Within HISS, MgNi$_{2}$Ga (space group P4/mmm) (remark: doubtful: it relaxed to a cell whose proportions differ from the given one's by over 8%) is found to have a stiffness matrix element C13 of 120.2 GPa, a stiffness matrix element C33 of 176.1 GPa, a stiffness matrix element C44 of 84.41 GPa, an isotropic Poisson ratio (VRH) of 0.337, a longitudinal acoustic velocity (polycrystalline average) of 5.394 km/s and a polycrystalline shear wave velocity of 2.673 km/s. MoRh$_{2}$Al (space group P4/mmm) was studied in DFT (PBEsol), where its stiffness matrix element C13 equals 188.0 GPa, its stiffness matrix element C33 equals 363.2 GPa, its stiffness matrix element C44 equals 174.1 GPa, its isotropic Poisson ratio (VRH) equals 0.262, its longitudinal acoustic velocity (polycrystalline average) equals 6.670 km/s and its polycrystalline shear wave velocity equals 3.788 km/s. ScMnPb (space group P6$_{3}$/mmc) was studied in r2SCAN meta-GGA, where its stiffness matrix element C13 equals 28.65 GPa, its stiffness matrix element C33 equals 107.1 GPa, its stiffness matrix element C44 equals 41.42 GPa, its highest phonon frequency at q = 0 for the cell used in the calculation equals 198.2 1/cm, its largest single-site spin moment (m$_{max}$) equals 3.966 Bohr magnetons and its enthalpy of mixing ΔH$_{mix}$ from the P63/mmc end members Sc$_{2}$Pb and Mn$_{2}$Pb equals -128.0 meV per atom. BaMgZrSe$_{4}$ (space group P4/nbm) was studied in DFT (PBEsol), where its stiffness matrix element C13 equals 12.17 GPa, its stiffness matrix element C33 equals 68.22 GPa, its stiffness matrix element C44 equals 7.78 GPa, its isotropic Poisson ratio (VRH) equals 0.300, its longitudinal acoustic velocity (polycrystalline average) equals 3.063 km/s and its polycrystalline shear wave velocity equals 1.638 km/s. TiRuAuSn (space group I-4m2) was studied in DFT (PBEsol), where its stiffness matrix element C13 equals 148.8 GPa, its stiffness matrix element C33 equals 263.8 GPa, its stiffness matrix element C44 equals 39.45 GPa, its directionally averaged bare plasma frequency equals 3.381 eV, its intraband plasma energy for polarisation parallel to the basal plane equals 3.548 eV and its unscreened plasma frequency along c equals 3.020 eV. ScInPbBr6 (space group P312) was studied in DFT-LDA, where its stiffness matrix element C13 equals 16.00 GPa, its stiffness matrix element C33 equals 23.47 GPa, its stiffness matrix element C44 equals 7.93 GPa, its isotropic Poisson ratio (VRH) equals 0.393, its longitudinal acoustic velocity (polycrystalline average) equals 2.489 km/s and its polycrystalline shear wave velocity equals 1.047 km/s. LiHfNO (space group P$\bar{6}$m2) was studied in DFT (PBEsol), where its stiffness matrix element C13 equals 63.78 GPa, its stiffness matrix element C33 equals 506.5 GPa, its stiffness matrix element C44 equals 102.0 GPa and its isotropic Poisson ratio (VRH) equals 0.326. Within DFT (PBEsol), CoZnSn$_{2}$O$_{6}$ (space group R3) is found to have a stiffness matrix element C13 of 108.0 GPa, a stiffness matrix element C33 of 213.6 GPa, a stiffness matrix element C44 of 34.73 GPa, a largest single-site spin moment (m$_{max}$) of 2.526 Bohr magnetons, an isotropic Poisson ratio (VRH) of 0.371 and a longitudinal acoustic velocity (polycrystalline average) of 5.865 km/s. Within HSEsol, CaCu$_{2}$SiSe$_{4}$ (space group I$\bar{4}$2m) is found to have a stiffness matrix element C13 of 52.48 GPa, a stiffness matrix element C33 of 47.17 GPa, a stiffness matrix element C44 of 21.38 GPa, an isotropic Poisson ratio (VRH) of 0.388, a longitudinal acoustic velocity (polycrystalline average) of 3.927 km/s and a polycrystalline shear wave velocity of 1.683 km/s. WVTiC$_{3}$ (space group P$\bar{6}$) was studied in HSE06 hybrid DFT, where its stiffness matrix element C13 equals 116.7 GPa, its stiffness matrix element C33 equals 834.6 GPa, its stiffness matrix element C44 equals 124.2 GPa, its largest single-site spin moment (m$_{max}$) equals 1.068 Bohr magnetons, its isotropic Poisson ratio (VRH) equals 0.241 and its longitudinal acoustic velocity (polycrystalline average) equals 7.771 km/s. BaLaPd$_{2}$ (space group P4/mmm) was studied in DFT (PBEsol), where its stiffness matrix element C13 equals 32.93 GPa, its stiffness matrix element C33 equals 91.50 GPa, its stiffness matrix element C44 equals 13.52 GPa, its directionally averaged bare plasma frequency equals 4.179 eV, its intraband plasma energy for polarisation parallel to the basal plane equals 4.490 eV and its unscreened plasma frequency along c equals 3.477 eV. CaZnSe$_{2}$ (space group R$\bar{3}$m) was studied in DFT (PBEsol), where its stiffness matrix element C13 equals 42.12 GPa, its stiffness matrix element C33 equals 109.2 GPa, its stiffness matrix element C44 equals 24.64 GPa, its isotropic Poisson ratio (VRH) equals 0.342, its longitudinal acoustic velocity (polycrystalline average) equals 4.335 km/s and its polycrystalline shear wave velocity equals 2.126 km/s. Within DFT (PBEsol), YInSSe (space group R3m) is found to have a stiffness matrix element C13 of 23.72 GPa, a stiffness matrix element C33 of 66.04 GPa, a stiffness matrix element C44 of 15.63 GPa, an isotropic Poisson ratio (VRH) of 0.282, a longitudinal acoustic velocity (polycrystalline average) of 3.576 km/s and a polycrystalline shear wave velocity of 1.970 km/s. Within vdW-DF3-opt1, TaIr (space group P4/mmm) is found to have a stiffness matrix element C13 of 216.2 GPa, a stiffness matrix element C33 of 491.5 GPa, a stiffness matrix element C44 of 145.3 GPa, an isotropic Poisson ratio (VRH) of 0.324, a longitudinal acoustic velocity (polycrystalline average) of 4.780 km/s and a polycrystalline shear wave velocity of 2.439 km/s. Within DFT (PBEsol), Na$_{2}$BaS$_{2}$ (space group P$\bar{3}$m1) is found to have a stiffness matrix element C13 of 25.31 GPa, a stiffness matrix element C33 of 57.80 GPa, a stiffness matrix element C44 of 24.79 GPa, an isotropic Poisson ratio (VRH) of 0.257, a longitudinal acoustic velocity (polycrystalline average) of 4.600 km/s and a polycrystalline shear wave velocity of 2.630 km/s. AgGaGeSe$_{4}$ (space group I$\bar{4}$) was studied in DFT (PBEsol), where its stiffness matrix element C13 equals 30.94 GPa, its stiffness matrix element C33 equals 55.98 GPa, its stiffness matrix element C44 equals 28.35 GPa, its isotropic Poisson ratio (VRH) equals 0.268, its longitudinal acoustic velocity (polycrystalline average) equals 3.371 km/s and its polycrystalline shear wave velocity equals 1.898 km/s.